DFT results

| crystal | symmetry | system | functional | remark | result | expt. |
|---|---|---|---|---|---|---|
| rutile tin(IV) oxide | P42/mnm | at 3 GPa | DFT-PBE | - | harmonic average of the effective mass of holes over crystal directions 1.242 m₀ | - |
| rock-salt BaSe | Fm-3m | at 6 GPa | DFT (LDA) | - | harmonic average of the effective mass of holes over crystal directions 0.397 m₀ | - |
| AlBAs2 | P-4m2 | - | PBE+D3(BJ) | - | harmonic average of the effective mass of holes over crystal directions 0.223 m₀ | - |
| CdHgS2 | P-4m2 | - | MS2 | - | harmonic average of the effective mass of holes over crystal directions 0.177 m₀ | - |
| w-aluminium nitride | - | +4.5% biaxial (0001) strain at constant perpendicular cell length | DFT-r2SCAN | - | harmonic average of the effective mass of holes over crystal directions 0.640 m₀; E_strained − E_unstrained 65.11 meV/atom; mean in-plane stress (negative in compression) 20.34 GPa | - |
| cooperite (platinous sulfide) | - | -2.25% strain applied along the [001] axis | DFT-PBE | doubtful | harmonic average of the effective mass of holes over crystal directions 0.442 m₀ | - |
| HfSiO4 (hafnium(IV) silicate) | I41/amd | - | DFT-r2SCAN | - | harmonic average of the effective mass of holes over crystal directions 2.275 m₀ | - |
| cubic potassium metatantalate | - | under biaxial strain of -2.4% in the (001) plane | DFT-r2SCAN | doubtful | harmonic average of the effective mass of holes over crystal directions 1.430 m₀ | - |
| delafossite ScCuO2 | R-3m | - | DFT-PBEsol | doubtful | harmonic average of the effective mass of holes over crystal directions 0.901 m₀ | - |
| In4P3Sb | I-42m | - | DFT-PBEsol | doubtful: the gap is so narrow that the bands may be inverted | harmonic average of the effective mass of holes over crystal directions 0.054 m₀ | - |
| InAlN2 | R3m | -3% biaxial strain in the (0001) plane | revPBE+D3(BJ) | - | harmonic average of the effective mass of holes over crystal directions 0.391 m₀ | - |
| 3C-carborundum | - | +4.5% biaxial (110) strain at constant perpendicular cell length | GLLB-SC | - | harmonic average of the effective mass of holes over crystal directions 0.484 m₀ | unstrained SiC (3C, F-43m): hole mass = 0.45 m_e |
| NaLiCo2O4 | R-3m | 1 + 1 superlattice | DFT-PBEsol | - | harmonic average of the effective mass of holes over crystal directions 3.689 m₀; Voigt–Reuss–Hill shear modulus 90.72 GPa; Hill-averaged Young's modulus 227.8 GPa; elastic tensor component C11 346.7 GPa; elastic tensor component C12 105.6 GPa; elastic tensor component C13 75.77 GPa | - |
| GaAl2BN4 | I-42m | - | DFT-PBEsol | - | harmonic average of the effective mass of holes over crystal directions 0.600 m₀; Voigt–Reuss–Hill shear modulus 146.6 GPa; Hill-averaged Young's modulus 362.8 GPa; elastic tensor component C11 355.5 GPa; elastic tensor component C12 166.8 GPa | - |
| rock-salt BaS | Fm-3m | -1% biaxial strain in the (001) plane | PW91 | - | harmonic average of the effective mass of holes over crystal directions 0.590 m₀ | - |
| zinc blende ZnS | - | at 2.5 GPa | rSCAN | - | harmonic average of the effective mass of holes over crystal directions 0.398 m₀ | ZnS (zincblende, F-43m) at ambient pressure: hole mass = 0.59 m_e (300 K) |